Computed values

When Sr4Te3O (No. 221) is calculated with DFT (PBEsol), the bulk modulus B_0 is 39 GPa.
Measurements on SiC (β (cubic), F-43m) at ambient pressure find a bulk modulus of 210 GPa. We ran DFT (PBEsol) on 3C-SiC (under 20 GPa) and found that its bulk modulus B_0 is 295 GPa.
Measurements on Rb (Im-3m) find a bulk modulus of 2.61 GPa (isothermal, diamond anvil cell XRD). When Rb (Im-3m) is calculated with DFT (PBEsol), the bulk modulus B_0 is 3 GPa.
When ordered Ta0.75Nb0.25C (No. 221) is calculated with DFT (r2SCAN), the bulk modulus B_0 is 334 GPa.
We ran DFT (LDA) on Hf2VB6 (No. 166) and found that its bulk modulus B_0 is 281 GPa.
When YIn2Cu3O6 (No. 12) is calculated with DFT (PBEsol), the bulk modulus B_0 is 129 GPa.
When TaMo2 (No. 139) is calculated with DFT (PBEsol), the bulk modulus B_0 is 260 GPa.
When KMgP (No. 129) is calculated with DFT (PBEsol), the bulk modulus B_0 is 32 GPa.
When WAlB (Cmcm) is calculated with DFT (PBEsol), the bulk modulus B_0 is 239 GPa.
We ran PET-OMAD-S (machine-learned potential) on HfSiO (No. 129) and found that its bulk modulus B_0 is 183 GPa.
In experiments on InN (P63mc), the bulk modulus is 125.5 GPa (wurtzite, fitted with unusually high pressure derivative 12.7, angle-dispersive X-ray diffraction). When hexagonal InN is calculated with DFT (PBEsol), the bulk modulus B_0 is 135 GPa.
We ran DFT (PBEsol) on CsO3Br (No. 160) and found that its bulk modulus B_0 is 18 GPa.